Computed values

Compound & Symmetry & Case & Functional & Remark & Result \\
\hline
single Y adatom on freestanding graphene with a trivacancy (V3) & - & at the transition state for passing through & r2SCAN+rVV10 & - & out-of-plane distance from the centre plane of the sheet 0.21 Å; Y Bader charge 1.91 e; shortest Y–C distance d_min 2.17 Å; distortion energy of the sheet 2.40 eV \\
amorphous HfO₂ with 6.7×10¹⁴ OH/cm² & - & reaction O-H* + HfCp(NMe2)3 → O-Hf(C5H5)(NMe2)2* + HNMe2 (HfCp(NMe2)3 = (cyclopentadienyl)tris(dimethylamido)hafnium) at a full inhibitor layer of (dimethylamino)trimethylsilane (bound by SiMe3(NMe2) + H* → SiC3H9* + C2H7N; 2.5 per nm²), less one molecule per cell,, 1.19 nm² cell, gas at 10 Pa & transition-state theory on ωB97M-V//r2SCAN+rVV10 & not checked against measurements; one patch of a glass that a learned potential made; with estimated vibrations & Arrhenius parameter Ea for the rate constant from the adsorbed state at 250 °C 0.62 eV; base-10 logarithm of the unimolecular rate constant from the adsorbed state in s⁻¹ at 250 °C 4.3; log10 of the reactive uptake coefficient at 250 °C -5.9 \\
dissociative attachment of a free electron to TaOBr (gas phase, products TaBr⁻ and O) & - & - & ωB97M-V//ωB97X-D3(BJ) & not checked against measurements; a ground state's spin is unsure & thermochemical threshold at 0 K 6.45 eV \\
dissociative attachment of a free electron to POF₂ (gas phase, products PF₂⁻ and O) & - & - & B2GP-PLYP-D3(BJ)//ωB97X-D3(BJ) & not checked against measurements & thermochemical threshold at 0 K 4.41 eV \\
4H-silicon carbide & - & Au-for-Si substitution, on the 2b site with 4 C neighbours at a mean 1.89 Å & HSE06 & spin-orbit coupling matters here, and is left out; less sure for a partly filled d or f shell; a charge may not be stable; the host's gap may be too narrow & (2+/+) level relative to the valence band maximum 0.03 eV; (2+/+) level's depth below the conduction band minimum 3.10 eV \\
cubic aluminum & No. 225 & Al di-vacancy & r2SCAN + transition-state theory with r2SCAN vibrations & this method missed its lab check on diffusion in compounds, but not in pure metals & lg D of the migrating defect, D in cm² s⁻¹, 300 °C -6.8 \\
CoSi2 & Fm-3m & interstitial Rh & RPBE & not checked against measurements & defect formation energy relative to the lowest-energy Rh site at the Co-rich limit where a native defect becomes spontaneous 0.18 eV; defect formation energy relative to the lowest-energy Rh site at the Si-rich limit where a native defect becomes spontaneous 1.08 eV; formation energy above that of the most favorable Rh site, for chemical potentials at the middle of their allowed range 0.63 eV \\
P at the coincidence interface of Cu(111) with N-terminated WC-type TaN(0001) & - & substituting on the most open Cu site, one solute atom per 0.66 nm², matched at 4:3 surface cells, rotated by 30°, TaN strained by -0.6% and -0.6% & r2SCAN & not checked against measurements; an idealized interface, with no sites tried inside the TaN & ΔE_seg (bulk Cu substitutional reference, negative = exothermic segregation) 0.21 eV \\
glassy InGaZnO₄ & - & O atom (bonded to 1 In, 1 Ga and 1 Zn; 3.44 Å from the defect) at an O vacancy (charge +2; the missing O was bonded to 2 In and 2 Zn; nearest metals Zn at 2.2 Å, In at 2.3 Å, In at 2.4 Å, Zn at 2.5 Å and Zn at 3.4 Å) & HSE06 on r2SCAN geometries & such values missed their lab check; a learned potential made the glass & ¹⁷O quadrupolar coupling constant C_Q 5.76 MHz \\
Al–Si co-doped polar o-phase Hf₀.₅Zr₀.₅O₂ (Pca2_1) with Al on 6.25% and Si on 3.12% of cation sites, compensated by vacancies on 1.56% of O sites & - & stress-free, one quasi-random Zr15Hf14Al2SiO63 cell & r2SCAN+rVV10 & the polar phase is strongly distorted & effective number of nearest neighbors of Al 5.0; average first-shell bond length of Al 1.891 Å; effective number of nearest neighbors of Hf 6.4; average first-shell bond length of Hf 2.117 Å; effective number of nearest neighbors of Zr 6.4; average first-shell bond length of Zr 2.133 Å \\
gas-phase dissociation GeMeBr → GeBr + CH3 & - & - & ωB97M-V//ωB97X-D3(BJ) & not checked against measurements & ΔE_diss(0 K) 2.68 eV \\
adsorbed CN on bare Cu(111) & - & coverage 1.14 per nm², intact & RPBE & - & shortest adsorbate–surface C–Cu distance 2.08 Å \\
gas-phase reaction ZnCl(hfac) → ZnCl + hfac & - & hfac: hexafluoroacetylacetonato & ωB97M(2)//PBE0-D3(BJ) & not checked against measurements & BDE at 298 K 420.0 kJ/mol \\
gaseous TiCl(NH2)3 & - & name: triamidochlorotitanium & ωB97M-V//ωB97X-D3(BJ) & - & contribution of titanium 3d atomic orbitals to the molecular orbital holding the excess electron in the relaxed anion 83 %; contribution of hydrogen 1s atomic orbitals to the molecular orbital holding the excess electron in the relaxed anion 6 %; contribution of chlorine 3p atomic orbitals to the molecular orbital holding the excess electron in the relaxed anion 4 %; excess-electron orbital weight outside the occupied free-atom shells (relaxed anion) 6 %; root-mean-square radius of the excess electron's orbital at the optimized anion geometry 1.2 Å \\
Si(100)-(2×1), with one NH2 and one H on each dimer, and every NH2 on the same side of the row & - & band of the rock of CH3 bonded to Si (the highest in wavenumber of 3 such; 3 modes per cell) at the reacting site after the step N-H* + SiMe3(NMe2) → N-SiMe3* + HNMe2, 1.2 nm² cell & PBEsol & not checked against measurements; the product may have lower forms & IIR per cell (E ⊥ surface) 45 km/mol \\
the gas-phase dissociation CHF2OCH3 → CH3OCHF + F & - & parent molecule: difluoromethyl methyl ether & CCSD(T)//ωB97X-D3(BJ) & not checked against measurements & ΔE_diss(0 K) 5.32 eV \\
gas-phase formation of a rearranged OAc⁺ ion via e⁻ + Ge(OAc)₂ → Ge(OAc) + OAc⁺ + 2e⁻ & - & - & PBE0-D3(BJ)//ωB97X-D3(BJ) & not checked against measurements & thermochemical threshold at 0 K 11.83 eV \\
the reaction C2H2* → 2 CH* on Al/Rh-terminated RhAl(110) & - & - & rev-vdW-DF2 & not checked against measurements & reaction energy for separately adsorbed reactants and products 1.41 eV \\
the gas-phase dissociation GeF(NH2)2 → GeF(NH2) + NH2 & - & - & ωB97M-V//ωB97X-D3(BJ) & not checked against measurements & ΔE_diss(0 K) 1.30 eV \\
gaseous CrBr4 & - & name: chromium tetrabromide & ωB97X-D3(BJ) & - & center–ligand internuclear distance R(Cr–Br) 2.235 Å; smallest angle subtended at chromium by two bonded bromine atoms 109 °; largest bromine–chromium–bromine bond angle 110 ° \\
amorphous Si4O5N2 & - & reaction Si-N + HF → Si-F + H-N of one molecule with one Si-N bond, at one 1.62 Å bond picked for a low transition state, with the attacked Si bonded to 3 N and 1 O, and the leaving N to 2 Si at an angle of 142° to the bond & rev-vdW-DF2 on r2SCAN+rVV10 geometries & barely checked against measurements; a learned potential made the glass; probably about 0.2 eV too low, to judge by coupled cluster on molecules; the highest of 3 saddles; the attacked bond doesn't fully break; a higher saddle may lie on the way & transition-state energy relative to the gas-phase molecule and pristine glass -0.22 eV; barrier to reaction from the molecule's energetically most favourable state beside the bond 0.27 eV \\
elementary step OSiO* → SiO* + O* at the Ni/Si-terminated (111) surface of NiSi & - & - & harmonic transition-state theory on r2SCAN+rVV10//rev-vdW-DF2 & the same calculation in rev-vdW-DF2 missed its lab check on barriers; the barrier may be too low, as DFT didn't follow the whole path & base-10 logarithm of the forward reaction rate constant in s⁻¹ at 200 °C 7.6; base-10 logarithm of the forward reaction rate constant in s⁻¹ at 300 °C 8.5; base-10 logarithm of the forward reaction rate constant in s⁻¹ at 400 °C 9.1; log10 of the backward rate constant in site⁻¹ s⁻¹ at 300 °C and unit coverages 4.5 \\
polar Pca2₁ Hf₀.₅Zr₀.₅O₂ containing Dy on 12.5% of cation sites together with compensating O-site vacancies on 3.12% of O sites & - & stress-free, one quasi-random Hf14Zr14Dy4O62 cell & r2SCAN+rVV10 & - & effective number of nearest neighbors of O 3.4; average first-shell bond length of O 2.145 Å \\
YAG garnet & - & Ti-for-Al substitution, on the 16a site with 6 O neighbours at a mean 1.92 Å & HSE06 & the carriers may be the host's own; a charge may not be stable; this method missed its lab check & q_min (lowest stable charge state) -1 e \\
CHNH₂(ads) → NH₂(ads) + CH(ads) on Ni(111) & - & - & harmonic transition-state theory on rev-vdW-DF2 & this method missed its lab check on barriers & base-10 logarithm of the forward reaction rate constant in s⁻¹ at 200 °C 5.4; base-10 logarithm of the forward reaction rate constant in s⁻¹ at 300 °C 6.9; base-10 logarithm of the forward reaction rate constant in s⁻¹ at 400 °C 7.9; log10 of the backward rate constant in site⁻¹ s⁻¹ at 300 °C and unit coverages 2.2 \\
zirconium-substituted P21/c HfO₂ (75% of cation sites) with the dopants filling adjacent cation planes in turn, the planes stacked along the polar phase's b axis & - & stress-free, Zr24Hf8O64 cell & HSE06 on r2SCAN+rVV10 geometries & not checked against measurements & energy difference from the polar Pca2_1 phase, E − E(Pca2_1) -63.8 meV per formula unit \\
product complex for the gas-phase ligand-exchange reaction Rh(CH₂CHCH₂)₃ + SiH₂Cl₂ → Rh(CH₂CHCH₂)₂Cl + SiH₂ClCH₂CHCH₂ & - & singlet & r2SCAN-D4//ωB97X-D3(BJ) & not checked against measurements & enthalpy minus the summed enthalpies of the isolated reactants, all at 298 K -16.3 kJ/mol \\
decomposition of SiH₂* into SiH* and H* over Si/Ti-terminated TiSi₂(131) in the C54 phase (lattice constants ordered a < b < c) & - & - & rev-vdW-DF2 & this method missed its lab check & activation energy (Ea) relative to the adsorbed reactant state 0.31 eV \\
H-terminated InN(0001) & - & reaction GaCH3(g) → GaCH3* (adsorption of a growth species), H on three top atoms in four, 1.30 nm² cell & rev-vdW-DF2//r2SCAN+rVV10 & not checked against measurements & adsorption energy E_ads (negative if bound) -2.15 eV \\
the Σ11 (113)[1-10] symmetric tilt grain boundary in bcc W & - & - & PBEsol + Landauer transport & the same calculation in r2SCAN missed its lab check & resistance–area product (RA) 1.24 fΩ m²; mean electron reflectivity 53.9 %; Landauer conductance per unit area 0.4335 ×10¹⁵ S/m² \\
rutile TiO₂ & - & (100) film at -0.5% biaxial strain, space group Pnnm, the ideal rutile cell's axes, single domain at 0 K and fixed strain & PBEsol & the same calculation in r2SCAN+rVV10 missed its lab check; its symmetry isn't settled; undoped rutile TiO2 comes out much too soft & secant permittivity along the film normal between ±1 MV/cm 254; out-of-plane ΔP at 1 MV/cm 22.42 μC/cm2; stored energy density at an out-of-plane field of 1 MV/cm 9.13 J/cm³ \\
amorphous In-Ga-Zn oxide (In:Ga:Zn = 2:1:1) & - & O atom (neighbours Ga at 1.84 Å (which has 4 O), Zn at 1.94 Å (4 O), In at 2.03 Å (6 O)), defect-free, quenched sample 3, 1 eV broadening, energy scale calibrated to ZnO's measured peak & r2SCAN with half a core hole & such values missed their lab check; a learned potential made the glass & O K-edge absorption onset at a cross section of 0.25 Mb 532.08 eV; centroid energy of the O K-edge absorption spectrum between 528 and 548 eV 539.12 eV; energy of the sole O K-edge XANES peak 538.7 eV \\